Crystal; Symmetry; Theory; Result
rhombohedral KPb2SbTe4; R3m, no. 160; r²SCAN+rVV10; "min. optical phonon freq. 31 cm⁻¹; frequency of the highest optical mode at the Γ point (LO–TO splitting included) 160 cm⁻¹"
tetragonal V2O5; P4/n, no. 85; r²SCAN+rVV10; "min. optical phonon freq. 105 cm⁻¹; frequency of the highest optical mode at the Γ point (LO–TO splitting included) 1063 cm⁻¹"
rhombohedral Cs2SnGeBr6; R3m, no. 160; r²SCAN+rVV10; "min. optical phonon freq. -9 cm⁻¹; frequency of the highest optical mode at the Γ point (LO–TO splitting included) 186 cm⁻¹"
trigonal Ti5B4N3; P-3m1, no. 164; DFT (r2SCAN); "min. optical phonon freq. 138 cm⁻¹; highest zone-centre vibrational wavenumber excluding the longitudinal-optical (LO) shift 938 cm⁻¹; root mean square phonon frequency ω_rms 496 cm⁻¹"
alpha′-Ga2S3; Cc, no. 9; r²SCAN+rVV10; "min. optical phonon freq. 73 cm⁻¹; frequency of the highest optical mode at the Γ point (LO–TO splitting included) 434 cm⁻¹; total hyperbolic bandwidth 131 cm⁻¹"
RbNaZrSe3; C2/c; r²SCAN+rVV10; "min. optical phonon freq. 31 cm⁻¹; frequency of the highest optical mode at the Γ point (LO–TO splitting included) 317 cm⁻¹; frequency ω for in-phase motion of sodium and its periodic copies 167 cm⁻¹"
β-ZrNBr; -; r²SCAN+rVV10; "min. optical phonon freq. 86 cm⁻¹; frequency of the highest optical mode at the Γ point (LO–TO splitting included) 664 cm⁻¹"
orthorhombic LaTaO4; -; r²SCAN+rVV10; "min. optical phonon freq. 55 cm⁻¹; frequency of the highest optical mode at the Γ point (LO–TO splitting included) 851 cm⁻¹; total hyperbolic bandwidth 630 cm⁻¹; wavenumber of the lowest infrared-active vibration 79 cm⁻¹"
monoclinic Na2PtCl6; P2_1/c, no. 14; r²SCAN+rVV10; "min. optical phonon freq. 36 cm⁻¹; frequency of the highest optical mode at the Γ point (LO–TO splitting included) 341 cm⁻¹; frequency ω for in-phase motion of sodium and its periodic copies 136 cm⁻¹"
trigonal Pb2Os(CN)6; P-3, no. 147; r²SCAN+rVV10; "min. optical phonon freq. 65 cm⁻¹; frequency of the highest optical mode at the Γ point (LO–TO splitting included) 2181 cm⁻¹; total hyperbolic bandwidth 90 cm⁻¹; wavenumber of the lowest infrared-active vibration 75 cm⁻¹"
tetragonal LuZn2Ga2; I4/mmm, no. 139; DFT (r2SCAN); "min. optical phonon freq. 66 cm⁻¹; highest zone-centre vibrational wavenumber excluding the longitudinal-optical (LO) shift 274 cm⁻¹; vibrational frequency of Lu with all other atoms fixed 74 cm⁻¹"
monoclinic AgTaOCl4; C2/m, no. 12; r²SCAN+rVV10; "min. optical phonon freq. -31 cm⁻¹; frequency of the highest optical mode at the Γ point (LO–TO splitting included) 747 cm⁻¹"
orthorhombic Sc(SCN)S; Pmmn, no. 59; r²SCAN+rVV10; "min. optical phonon freq. -28 cm⁻¹; frequency of the highest optical mode at the Γ point (LO–TO splitting included) 2023 cm⁻¹"
orthorhombic TaOCl3; Immm, no. 71; r²SCAN+rVV10; "min. optical phonon freq. 40 cm⁻¹; frequency of the highest optical mode at the Γ point (LO–TO splitting included) 827 cm⁻¹"
cubic AgI; Fm-3m, no. 225; r²SCAN+rVV10; "min. optical phonon freq. 67 cm⁻¹; frequency of the highest optical mode at the Γ point (LO–TO splitting included) 102 cm⁻¹; frequency ω for in-phase motion of silver and its periodic copies 59 cm⁻¹"
NaTaOCl4; C2; r²SCAN+rVV10; "min. optical phonon freq. 32 cm⁻¹; frequency of the highest optical mode at the Γ point (LO–TO splitting included) 794 cm⁻¹"
cubic ScNiP; F-43m, no. 216; r²SCAN+rVV10; "min. optical phonon freq. 253 cm⁻¹; frequency of the highest optical mode at the Γ point (LO–TO splitting included) 331 cm⁻¹"
HfSnO3; R3m; DFT (r2SCAN); "min. optical phonon freq. 133 cm⁻¹; spectral width with ε′ < 0 between 30 and 330 cm⁻¹ 0 cm⁻¹"
cubic PuB6; Pm-3m, no. 221; DFT (r2SCAN); "min. optical phonon freq. 158 cm⁻¹; highest zone-centre vibrational wavenumber excluding the longitudinal-optical (LO) shift 1312 cm⁻¹; root mean square phonon frequency ω_rms 668 cm⁻¹"
tetragonal KNaAl2Te4; I422, no. 97; r²SCAN+rVV10; "min. optical phonon freq. 45 cm⁻¹; frequency of the highest optical mode at the Γ point (LO–TO splitting included) 345 cm⁻¹; frequency ω for in-phase motion of sodium and its periodic copies 81 cm⁻¹"
CsYHgSe3; Cmcm; r²SCAN+rVV10; "min. optical phonon freq. 34 cm⁻¹; frequency of the highest optical mode at the Γ point (LO–TO splitting included) 216 cm⁻¹; total hyperbolic bandwidth 96 cm⁻¹; wavenumber of the lowest infrared-active vibration 44 cm⁻¹"
Ra2SrI6; I4/mmm; r²SCAN+rVV10; "min. optical phonon freq. 22 cm⁻¹; highest phonon frequency 121 cm⁻¹"
TlInSnTe4; I222; r²SCAN+rVV10; "min. optical phonon freq. 15 cm⁻¹; frequency of the highest optical mode at the Γ point (LO–TO splitting included) 204 cm⁻¹; frequency ω for in-phase motion of thallium and its periodic copies 38 cm⁻¹"
triclinic TlGe3AsSe5; P1, no. 1; r²SCAN+rVV10; "min. optical phonon freq. 24 cm⁻¹; frequency of the highest optical mode at the Γ point (LO–TO splitting included) 295 cm⁻¹; frequency ω for in-phase motion of thallium and its periodic copies 32 cm⁻¹"
monoclinic LiHgBS3; Cc, no. 9; r²SCAN+rVV10; "min. optical phonon freq. 23 cm⁻¹; frequency of the highest optical mode at the Γ point (LO–TO splitting included) 901 cm⁻¹; total hyperbolic bandwidth 200 cm⁻¹"
KScCl4; Cmcm; r²SCAN+rVV10; "min. optical phonon freq. 50 cm⁻¹; frequency of the highest optical mode at the Γ point (LO–TO splitting included) 412 cm⁻¹"
orthorhombic HfTe6Cl6; Pbcm, no. 57; r²SCAN+rVV10; "min. optical phonon freq. 27 cm⁻¹; frequency of the highest optical mode at the Γ point (LO–TO splitting included) 330 cm⁻¹"
monoclinic KNbB2O6; Cc, no. 9; r²SCAN+rVV10; "min. optical phonon freq. 46 cm⁻¹; frequency of the highest optical mode at the Γ point (LO–TO splitting included) 1521 cm⁻¹; total hyperbolic bandwidth 780 cm⁻¹; wavenumber of the lowest infrared-active vibration 46 cm⁻¹"
tetragonal RhNbO4; I4_1md, no. 109; r²SCAN+rVV10; "min. optical phonon freq. 113 cm⁻¹; frequency of the highest optical mode at the Γ point (LO–TO splitting included) 822 cm⁻¹"
orthorhombic Na2PtSe2; Cmc2_1, no. 36; r²SCAN+rVV10; "min. optical phonon freq. 24 cm⁻¹; frequency of the highest optical mode at the Γ point (LO–TO splitting included) 241 cm⁻¹; total hyperbolic bandwidth 83 cm⁻¹"
orthorhombic KCuZrS3; Cmcm, no. 63; r²SCAN+rVV10; "min. optical phonon freq. 66 cm⁻¹; frequency of the highest optical mode at the Γ point (LO–TO splitting included) 344 cm⁻¹"
6H-PbI2; -; r²SCAN+rVV10; "min. optical phonon freq. 13 cm⁻¹; highest phonon frequency 127 cm⁻¹"